First-principles data

Formula, Symmetry, Theory, Result
SrYGe, I4/mmm, r²SCAN, E_f -0.68 eV atom⁻¹
cubic Ti3SbN, No. 221, r²SCAN, magnetic moment per atom 0.59 μB/atom